Simulation summary

r2SCAN+rVV10 with HSE06 band edges run on P-3m1 La2O3(01-11) on R-3m GeSb2Te4(0001) finished: valence band discontinuity ΔE_v (positive if higher in La2O3) = -1.61 eV
r2SCAN+rVV10 with HSE06 band edges run on Fd-3m Bi2Sn2O7(110)/Fm-3m PbS(110) heterointerface finished: valence band discontinuity ΔE_v (positive if higher in Bi2Sn2O7) = -3.08 eV